Simulation summary

We ran rev-vdW-DF2 on an ordered monolayer of the alkene C14H28 (Ge-H* + R-CH=CH2 → Ge-CH2CH2R*, R = dodecyl) on Ge(111) with a full monolayer of atomic H in atop positions (4.81 molecules per nm², 2 per cell) (remark: this kind of calculation missed its lab check; such tilts were far too large) and found that its mean tilt of the tails from the surface normal is 34.5 degrees.